Computed values

- Pd2Te2IBr3 (Pm): rVV10 average volume per atom 28.4 Å³ per atom
- orthorhombic B5N3PAs (Imm2): GFN1-xTB (tight binding) incompressibility 260 GPa